Simulation summary

## F$_{3}$P (R3m, #160)
BSE on r²SCAN results
linear dichroism at the P 1s absorption edge: 0.61 Mb
energy of the first P K-edge peak below the conduction band minimum (BSE): 7.6 eV

## PHF4 (Pnma)
BSE on r²SCAN results
linear dichroism at the P 1s absorption edge: 1.31 Mb
energy of the first P K-edge peak below the conduction band minimum (BSE): 6.6 eV